amorphous HfO2 with 6.7 OH/nm², dichlorobis(cyclopentadienyl)hafnium adsorbed on a full inhibitor layer of acetylacetone (enol) (bound by Hacac + OH* → C5H7O2* + H2O; 3.3 per nm²), less one molecule per cell,, supercell area 1.19 nm², p_gas = 10 Pa by transition-state theory on rev-vdW-DF2//r2SCAN+rVV10 (remark: not checked against measurements; one patch of a glass that a learned potential made; with estimated vibrations) -> log10 θ_eq of the intact molecule at 250 °C, neglecting reactions -9.0
bare Ru(0001), (1-ethyl-1,4-cyclohexadiene)(ethylbenzene)ruthenium adsorbed on a full inhibitor layer of butanal (bound by butanal → C4H7O* + ½ H2; 3.8 per nm²), 1.57 nm² cell, gas at 10 Pa by transition-state theory on optB88-vdW//r2SCAN+rVV10 (remark: not checked against measurements; with estimated vibrations) -> log10 θ_eq of the intact molecule at 250 °C, neglecting reactions -5.6
clean (111) facet of Cu, tetrakis(dimethylamido)hafnium adsorbed on a full inhibitor layer of pyridine (bound by pyridine → C5H4N* + ½ H2; 4.7 per nm²), supercell area 1.48 nm², p_gas = 10 Pa by transition-state theory on optB88-vdW//r2SCAN+rVV10 (remark: not checked against measurements; with estimated vibrations) -> log10 θ_eq of the intact molecule at 250 °C, neglecting reactions -8.2
amorphous SiO2 with 4.1 OH per nm², Mo(CO)6 adsorbed on a full inhibitor layer of (dimethylamino)trimethylsilane (bound by SiMe3(NMe2) + H* → SiC3H9* + C2H7N; 2.8 per nm²), less one molecule per cell,, 1.45 nm² cell, gas at 10 Pa by transition-state theory on rev-vdW-DF2//r2SCAN+rVV10 (remark: not checked against measurements; one patch of a glass that a learned potential made; the slab has a lower form; with estimated vibrations) -> log10 θ_eq of the intact molecule at 250 °C, neglecting reactions -8.5
clean (110) facet of Mo, MoCl5 adsorbed on a full inhibitor layer of trimethoxy(propyl)silane (bound by Si(nPr)(OMe)3 → SiC5H13O2* + CH2O* + ½ H2; 2.0 per nm²), less one molecule per cell,, supercell area 1.54 nm², p_gas = 10 Pa by transition-state theory on r2SCAN+rVV10 (remark: not checked against measurements; with estimated vibrations) -> log10 θ_eq of the intact molecule at 400 °C, neglecting reactions 0.0
hydroxylated monoclinic ZrO2(-111), with 4.5 bridging OH per nm², carrying the product of O-H* + RuCp2 → O-Ru(C5H5)* + CpH, H2 adsorbed, supercell area 1.33 nm², p_gas = 10 Pa by transition-state theory on optB88-vdW//r2SCAN+rVV10 (remark: not checked against measurements; the precursor's own reaction is doubtful) -> log10 θ_eq of the intact molecule at 250 °C, neglecting reactions -8.6
OH-covered wurtzite CoO(0001) (5.7 bridging OH/nm²) as a model for the native oxide on Co, MoO2Cl2 adsorbed on a full inhibitor layer of acetic acid (bound by AcOH + OH* → C2H3O2* + H2O; 5.7 per nm²), less one molecule per cell,, supercell area 1.40 nm², p_gas = 10 Pa by transition-state theory on r2SCAN+rVV10 (remark: not checked against measurements; with estimated vibrations) -> log10 θ_eq of the intact molecule at 400 °C, neglecting reactions -0.1
amorphous Al2O3 with 7.2 OH/nm², MoO2Cl2 adsorbed on a full inhibitor layer of chlorotrimethylsilane (bound by SiMe3Cl + H* → SiC3H9* + HCl; 2.7 per nm²), supercell area 1.11 nm², p_gas = 10 Pa by transition-state theory on optB88-vdW//r2SCAN+rVV10 (remark: not checked against measurements; one patch of a glass that a learned potential made; the slab has a lower form; with estimated vibrations) -> log10 θ_eq of the intact molecule at 400 °C, neglecting reactions -8.9
non-crystalline Si3N4 with 4.3 surface NH2 and 4.3 surface NH per square nanometer, Mo(CO)6 adsorbed on a full inhibitor layer of butanoic acid (bound by nPrCOOH + NH2* → C4H7O2* + NH3; 4.3 per nm²), less one molecule per cell,, supercell area 1.16 nm², p_gas = 10 Pa by transition-state theory on optB88-vdW//r2SCAN+rVV10 (remark: not checked against measurements; one patch of a glass that a learned potential made; the slab has a lower form; with estimated vibrations) -> log10 θ_eq of the intact molecule at 250 °C, neglecting reactions -5.5
bare cubic TaN(100), distorted, H2 adsorbed, supercell area 1.54 nm², p_gas = 10 Pa by transition-state theory on optB88-vdW//r2SCAN+rVV10 (remark: not checked against measurements; a structure isn't fully relaxed; its electronic state is in doubt; the ideal slab's distortion is peculiar to this cell) -> log10 θ_eq of the intact molecule at 250 °C, neglecting reactions -9.4
amorphous Ta2O5 with 4.7 OH/nm², bis(ethylcyclopentadienyl)ruthenium adsorbed on a full inhibitor layer of butanethiol (bound by BuSH + OH* → C4H9S* + H2O; 3.1 per nm²), supercell area 1.27 nm², p_gas = 10 Pa by transition-state theory on r2SCAN+rVV10 (remark: not checked against measurements; one patch of a glass that a learned potential made; the slab has a lower form; with estimated vibrations) -> log10 θ_eq of the intact molecule at 250 °C, neglecting reactions -7.1
Si(100)-(2×1), with one H on each dimer atom, Si2Cl6 adsorbed, 1.18 nm² cell, gas at 10 Pa by transition-state theory on rev-vdW-DF2//r2SCAN+rVV10 (remark: not checked against measurements) -> log10 θ_eq of the intact molecule at 250 °C, neglecting reactions -9.7